Q: What does r2SCAN give for a SnS-type single-layer PbSnSeTe (top sublayer Sn + Te, bottom sublayer Pb + Se) (uniform polarization reversal at fixed lattice) (remark: not checked against measurements)?
A: The switching barrier is 8.26 meV per 4-atom cell.

Q: What does LDA give for monolayer GeTe in the SnS structure (uniform polarization reversal at fixed lattice) (remark: not checked against measurements)?
A: The switching barrier is 5.90 meV per 4-atom cell.